Computed values

Se (No. 221) by PBEsol -> electronic density of states near the Fermi level (within about 0.2 eV) 0.484 states/eV per atom, mean Fermi speed 16.23 10⁵ m/s
Mg2NbPd3 (110) surface (No. 123), 8.2 Å thick by r2SCAN+D3(BJ)-ATM -> electronic density of states near the Fermi level (within about 0.2 eV) 0.538 states/eV per atom
Ru4CuAl5, (110)-oriented film, ~9 Å thick ({310} of the parent cubic lattice) by BEEF-vdW -> electronic density of states near the Fermi level (within about 0.2 eV) 0.676 states/eV per atom
AuZn4Ga (110) surface (No. 123), 9.7 Å thick by PBEsol (remark: doubtful) -> electronic density of states near the Fermi level (within about 0.2 eV) 0.273 states/eV per atom
Rh2NiAl (No. 225) by OFR2 -> electronic density of states near the Fermi level (within about 0.2 eV) 0.906 states/eV per atom, mean Fermi speed 2.316 10⁵ m/s, spin polarization near the Fermi level -67.66 %, highest spin magnetic moment among all atomic sites 0.965 μB
Sc3SiSe2 (Immm), (100) surface, 7.6 Å film by PBEsol -> electronic density of states near the Fermi level (within about 0.2 eV) 0.488 states/eV per atom
BaPdZn2 (Cmcm) by r2SCAN+SOC -> electronic density of states near the Fermi level (within about 0.2 eV) 0.456 states/eV per atom
AgAuPdSn (P3m1), (11-20) surface, 6.2 Å film by PBEsol -> electronic density of states near the Fermi level (within about 0.2 eV) 0.423 states/eV per atom
Mg2ZnSi, (010)-oriented film, film thickness ~8 Å, plane indexed on the ordered lattice by BEEF-vdW -> electronic density of states near the Fermi level (within about 0.2 eV) 0.463 states/eV per atom
Au6Ag5Sn (010) surface (No. 12), 4.4 Å thick by PBEsol (remark: doubtful) -> electronic density of states near the Fermi level (within about 0.2 eV) 0.415 states/eV per atom
ScRuSi (P-62m), (10-10) surface, 5.9 Å film by PBEsol -> electronic density of states near the Fermi level (within about 0.2 eV) 0.857 states/eV per atom
Pd2ZnIn2 (100) surface (No. 127), 3.4 Å thick by optPBE-vdW -> electronic density of states near the Fermi level (within about 0.2 eV) 0.560 states/eV per atom
LaZnAsN (P63mc), (11-20) surface, 10.0 Å film by r2SCAN -> electronic density of states near the Fermi level (within about 0.2 eV) 0.752 states/eV per atom
Sc4Co2Au, (0001)-oriented film, around 14 Å in thickness, indices relative to the ordered structure's axes, outermost Sc exchanged for Y by MS1 -> electronic density of states near the Fermi level (within about 0.2 eV) 0.603 states/eV per atom
LaCuNiGe2 (100) surface (No. 119), 8.3 Å thick by WC (remark: doubtful) -> electronic density of states near the Fermi level (within about 0.2 eV) 0.718 states/eV per atom
CaY2Au3 (110) surface (No. 123), 10.1 Å thick by HSE06 -> electronic density of states near the Fermi level (within about 0.2 eV) 0.604 states/eV per atom
Ti8Ta (I4/mmm) by PBEsol -> electronic density of states near the Fermi level (within about 0.2 eV) 1.585 states/eV per atom
CaPdBi (110) surface (No. 216), 11.8 Å thick by MS-PBEl -> electronic density of states near the Fermi level (within about 0.2 eV) 0.583 states/eV per atom
Au3In2Bi2 (110) surface (No. 12), 4.1 Å thick by PBEsol -> electronic density of states near the Fermi level (within about 0.2 eV) 0.545 states/eV per atom
CaRuSn (No. 129) by HSE06 -> electronic density of states near the Fermi level (within about 0.2 eV) 0.214 states/eV per atom
CaFe2SiP, (100) film, about 8 Å thick by PBEsol -> electronic density of states near the Fermi level (within about 0.2 eV) 0.785 states/eV per atom, spin polarization near the Fermi level -34.52 %, highest spin magnetic moment among all atomic sites 1.606 μB
BaGa (11-20) surface (No. 194), 8.4 Å thick by HSE06 (remark: doubtful) -> electronic density of states near the Fermi level (within about 0.2 eV) 0.994 states/eV per atom
CdSn4Te5 (110) surface (No. 79), 13.9 Å thick by PBEsol -> electronic density of states near the Fermi level (within about 0.2 eV) 0.112 states/eV per atom
Ti5NbCo4 (P4/mmm) by PBEsol -> electronic density of states near the Fermi level (within about 0.2 eV) 1.065 states/eV per atom, spin polarization near the Fermi level 3.63 %, Hill shear modulus 40.94 GPa, VRH Young's modulus 113.0 GPa, elastic constant C11 242.3 GPa, elastic constant C12 152.4 GPa